First-principles data

Formula  Symmetry  System  Functional  Remark  Result
TaYN₂O  Pmc2₁, No. 26  -  HSE06 hybrid DFT  -  volume 12.2 Å^3/atom
NbMoSi  P-62m  (10-10) surface, 11.9 Å film  DFT (PBEsol)  -  γ_surf 2.97 J/m²
BiHgAs(112̄0) surface  P3m1, No. 156  4.1 Å thick layer  r2SCAN meta-GGA  -  electron affinity χ 4.09 eV
Mo3Ru5  P-6m2  (11-20) surface, 5.5 Å film  HSE06 hybrid DFT  -  electronic DOS in a window of about ±0.2 eV centered on the Fermi energy 0.704 states/eV per atom
MoW₄Nb(100) surface  C2/m, No. 12  15.5 Å thick layer  r2SCAN+SOC  -  electronic DOS in a window of about ±0.2 eV centered on the Fermi energy 0.531 states/eV per atom
SnPd₃Ni₃Sr₂  P1, No. 1  -  PET-OMat-S (machine-learned potential)  -  bulk modulus 82 GPa
SrCaMnSe3  Cmcm  neutral Se vacancy (6-fold site), 36-atom cell, from the pure elements  HSE06 hybrid DFT  not the ground state; doubtful: it includes the strain energy of another functional's geometry  energy of formation 4.26 eV
GaCu₂Ca₂(010) surface  C2/c, No. 15  5.6 Å thick layer  HSEsol  doubtful: it includes the strain energy of another functional's geometry  γ_surf 0.88 J/m²